Computed values

AM05 gives GaAlIn2Ba4O10 in Imm2 (remark: doubtful: it includes the strain energy of another functional's geometry) a Ba2InGaO5–Ba2InAlO5 mixing energy (Ima2 endmembers as reference) of -0.272 meV atom⁻¹.